Computed values

NiSeS (Pmn21) | r2SCAN meta-GGA | density: 5.49 g/cm³ | cohesive energy: 3.73 eV/atom
YbMg2Sb2 (P-3m1) | GGA-PBE | density: 5.46 g/cm³ | energy above competing phases: -84 meV/atom | cohesive energy: 2.70 eV/atom | states at Fermi level: 0.26 per eV per atom
SrFe4Al8 (I4/mmm) | r2SCAN meta-GGA | density: 4.39 g/cm³ | cohesive energy: 4.03 eV/atom | states at Fermi level: 0.481 per eV per atom
Os3Ge7 (Im-3m) | GGA-PBE | density: 10.52 g/cm³ | energy above competing phases: 34 meV/atom | cohesive energy: 5.16 eV/atom | states at Fermi level: 0.48 per eV per atom
V5Sn3Sb (P63/mcm) | GGA-PBEsol | density: 8.02 g/cm³ | states at Fermi level: 1.21 per eV per atom
Zn2AlAsTe2 (P3m1) | r2SCAN+rVV10 | density: 5.16 g/cm³ | energy above competing phases: 43 meV/atom | cohesive energy: 3.05 eV/atom
K3As7 (R3) | r2SCAN meta-GGA | density: 2.97 g/cm³ | cohesive energy: 2.65 eV/atom
VPd3B (Pm-3m) | GGA-PBE | density: 8.75 g/cm³ | energy above competing phases: 404 meV/atom | cohesive energy: 4.55 eV/atom | states at Fermi level: 0.95 per eV per atom
ZnMn2O4 (I41/a) | r2SCAN+U | density: 5.30 g/cm³ [observed: ZnMn2O4 (hetaerolite, tetragonal, I41/amd): density 5.18 g/cm³ (specific gravity of mineral)]
CoV2O4 (Fd-3m) | r2SCAN meta-GGA | density: 5.14 g/cm³ | energy above competing phases: 14 meV/atom | cohesive energy: 5.89 eV/atom | states at Fermi level: 0.57 per eV per atom [observed: density 5.02 g/cm³ (spinel, X-ray density)]
Sr4MnO5 (Pmn21) | r2SCAN+U | density: 4.95 g/cm³ | energy above competing phases: 20 meV/atom
RhO2 (Pa-3) | r2SCAN meta-GGA | density: 7.89 g/cm³ | energy above competing phases: 56 meV/atom | cohesive energy: 4.61 eV/atom | states at Fermi level: 0.33 per eV per atom [observed: RhO2 (P42/mnm): density 7.2 g/cm³]
ordered LaCoGe0.5Si0.5 (P4mm) | r2SCAN meta-GGA | density: 6.71 g/cm³ | energy above competing phases: 56 meV/atom | cohesive energy: 4.92 eV/atom | states at Fermi level: 0.37 per eV per atom
Li5Ca2Zr3N7 (R3m) | r2SCAN meta-GGA | density: 4.28 g/cm³ | energy above competing phases: 24 meV/atom | cohesive energy: 4.99 eV/atom
TmAgF4 (Cmcm) | r2SCAN meta-GGA | density: 7.75 g/cm³
Cs3Co4Se4Cl2 (I4/mmm) | r2SCAN+rVV10 | density: 5.22 g/cm³ | energy above competing phases: 74 meV/atom | cohesive energy: 3.75 eV/atom | states at Fermi level: 0.27 per eV per atom
Fe3Ni (Pm-3m) | r2SCAN meta-GGA | density: 8.08 g/cm³ | cohesive energy: 4.70 eV/atom | states at Fermi level: 0.768 per eV per atom
UNCl (R-3m) | r2SCAN+rVV10 | density: 8.00 g/cm³ | energy above competing phases: 38 meV/atom | cohesive energy: 6.07 eV/atom
AlCrO4 (Cmcm) | r2SCAN+U | density: 3.69 g/cm³ | energy above competing phases: 129 meV/atom
Li3NiH6 (Fm-3m) | r2SCAN meta-GGA | density: 1.91 g/cm³ | energy above competing phases: 81 meV/atom | cohesive energy: 2.59 eV/atom | states at Fermi level: 0.10 per eV per atom
TlScSb2O8 (Imm2) | r2SCAN+rVV10 | density: 6.98 g/cm³ | cohesive energy: 4.83 eV/atom
CeZnAsN (R-3m) | r2SCAN meta-GGA | density: 6.72 g/cm³ | energy above competing phases: -120 meV/atom | cohesive energy: 4.42 eV/atom
PdSCl (C2/m) | rev-vdW-DF2 | density: 4.51 g/cm³ | energy above competing phases: 16 meV/atom
Pd3Pt3In2Ge (P-62m) | r2SCAN meta-GGA | density: 13.79 g/cm³ | cohesive energy: 4.67 eV/atom | states at Fermi level: 0.33 per eV per atom